{"compound": "cubic TaKO₃", "method": "r²SCAN", "mass density [g/cm^3]": 7.00, "ΔE vs. competing phases [meV per atom]": -86, "cohesive energy [eV atom⁻¹]": 6.39, "measured": "density = 7.022 g/cm³ (cubic perovskite, calculated from crystal structure)"}